Computed values

Formula & Space group & Theory & Remark & Formation energy [eV per atom] \\
\hline
Ti$_{2}$PdIn & P4/mmm & MS-PBEl & doubtful: it includes the strain energy of another functional's geometry & -0.4 \\
MgCu2SnTe3Se & Cm & WC & doubtful: it includes the strain energy of another functional's geometry & -0.3 \\